DFT results

At the DFT-r2SCAN level, a (103)-oriented surface of CuNi2Zr2 in Immm, No. 71 (ISPIN = 1) shows a work function of 3.87 eV. At the DFT-r2SCAN level, the (001) surface of Co2Be3 in Cmcm shows a work function of 4.99 eV. According to r2SCAN+rVV10, the (001) surface of Y2Ge in Pnma has a work function of 3.31 eV. According to DFT-r2SCAN, a (100)-oriented surface of InNd4Te3 in I4/mmm, No. 139 has a work function of 3.25 eV. According to DFT-r2SCAN, a (11-20)-oriented surface of Ga2Co3Ta in P-3m1, No. 164 has a work function of 4.66 eV. At the DFT-r2SCAN level, a (102)-oriented surface of anti-ThCr2Si2-type BiLa2O2 shows a work function of 3.07 eV. According to DFT-r2SCAN, a (101)-oriented surface of Al6TaTi in P4/mmm, No. 123 has a work function of 4.35 eV. At the r2SCAN+rVV10 level, a (112)-oriented surface of Sn2AgSe3 in Immm, No. 71 shows a work function of 4.78 eV. At the DFT-r2SCAN level, a (20-1)-oriented surface of SnGa2Fe8 in C2/m, No. 12 shows a work function of 4.51 eV. At the r2SCAN+rVV10 level, a (201)-oriented surface of Sc4GeTe3 in Cmmm, No. 65 shows a work function of 3.56 eV. At the DFT-r2SCAN level, a (20-25)-oriented surface of Rh3Ca2Ge in R-3m, No. 166 shows a work function of 3.24 eV. At the r2SCAN+rVV10 level, the (013) surface of TiSCl in Pmmn shows a work function of 5.35 eV.